Simulation summary

When Cd₆TeSe₅ in #25 is calculated with r²SCAN, the optical dielectric constant calculated with r2SCAN is 6.76.